Calculated properties

- tetragonal SrNi2In2 in I4/mmm: LDA E_f -0.24 eV/atom
- TiIrPtAu in Pmmm: PBEsol E_f -0.57 eV/atom
- hexagonal WSnS2Se2 in P-6m2: r2SCAN+D3(BJ) E_f -0.36 eV/atom
- CaLaCd2Si2 in Imm2: r2SCAN+rVV10 E_f -0.46 eV/atom
- tetragonal ZnAl2Te4 in I-4: LDA E_f -0.42 eV/atom
- trigonal ScPd2InGa2 in P-3m1: LDA (remark: doubtful: it includes the strain energy of another functional's geometry) E_f -0.65 eV/atom
- hexagonal Ru4C2SSe in P-6m2: r2SCAN+SOC E_f 0.27 eV/atom
- Cs4Au2PBi in Amm2: r²SCAN E_f -0.57 eV/atom
- cubic MgZrRu4 in F-43m: HSE06 E_f -0.17 eV/atom
- monoclinic CsKTl2O2 in Cm: r²SCAN E_f -1.08 eV/atom
- monoclinic Rb4Au2HCl in P2/m: MS2 (remark: doubtful: it includes the strain energy of another functional's geometry) E_f -0.57 eV/atom
- NbNi2 in Cmcm: LAK (remark: doubtful: it includes the strain energy of another functional's geometry) E_f -0.10 eV/atom
- CsNa2Sb in R-3m: PBEsol E_f -0.40 eV/atom
- orthorhombic Ag2GeTe3 in Cmc2_1: MACE-MPA-0 (machine-learned potential) E_f -0.11 eV/atom
- SnSiGe2 in Pmm2: LDA E_f 0.08 eV/atom
- monoclinic BaPbZnO2Br2 in Cm: LDA (remark: doubtful: it includes the strain energy of another functional's geometry) E_f -1.92 eV/atom
- rhombohedral ordered Cd0.75Zn0.25Te in R3m: PET-MAD-S 1.6+D3(BJ) (machine-learned potential) E_f -0.53 eV/atom
- orthorhombic BeZn3SeTe3 in Amm2: PET-MAD-S 1.6 (machine-learned potential) E_f -0.63 eV/atom
- tetragonal EuSc2O4I in P4/mmm: MACE-MPA-0 (machine-learned potential) E_f -2.97 eV/atom
- monoclinic KGeTaO5 in C2/c: r²SCAN E_f -2.50 eV/atom
- orthorhombic MgCrO4 in Cmcm: optPBE-vdW E_f -2.39 eV/atom [observed: MgCrO4 (phase not stated): formation enthalpy -318.3 kcal/mol]
- monoclinic CdMgZn3S2Te3 in Cm: PET-OMAD-S+D3(BJ) (machine-learned potential) E_f -0.61 eV/atom
- rhombohedral In2Au3Sb5 in R3m: r²SCAN E_f 0.04 eV/atom
- orthorhombic CuSb2 in Pnnm: SCAN+rVV10 E_f 0.05 eV/atom
- TaNbAs2P2 in P-1: r²SCAN E_f -0.66 eV/atom
- tetragonal ScZrAu6 in P4/mmm: HSE06 (remark: doubtful: it includes the strain energy of another functional's geometry) E_f -0.33 eV/atom
- hexagonal MgMoN2 in P6_3/mmc: PET-MAD-S 1.6 (machine-learned potential) E_f -1.10 eV/atom
- cubic ordered BaZn0.5Cd0.5 in Fm-3m: MS1 E_f -0.23 eV/atom
- hexagonal TiCu2 in P6/mmm: MACE-MPA-0 (machine-learned potential) E_f -0.11 eV/atom
- MgZn3Se4 in P-43m: LDA E_f -0.74 eV/atom
- tetragonal GePb4C4Sn in I-4: LAK (remark: doubtful: it includes the strain energy of another functional's geometry) E_f 1.19 eV/atom
- AgInSn2 in P4/mmm: r²SCAN E_f 0.13 eV/atom